Q: What does r²SCAN give for a neutral silver-on-hafnium antisite defect (site 1 of 2) in tetragonal Hf$_{3}$Pd$_{12}$Ag (space group P4/mmm) (pure-element reservoirs, 32-atom supercell)?
A: The energy of formation is 3.66 eV.

Task: estimate the MACE-MPA-0 (machine-learned potential) result for trigonal InGeGaTe$_{3}$ (space group P3m1).
Answer: lowest zone-centre optic mode frequency (negative when imaginary) 36.69 cm⁻¹

Q: What does r2SCAN+D3(BJ) give for the (10-11) surface of La4Ga2Al (space group R-3m) (4.4 Å film)?
A: The WF is 2.39 eV.

Task: estimate the HSE12s result for a slab cut parallel to the (010) plane of CaIr$_{2}$B$_{2}$ (thickness ~9 Å, Mg replacing the outermost Ca atoms).
Answer: calculated band gap 0.00 eV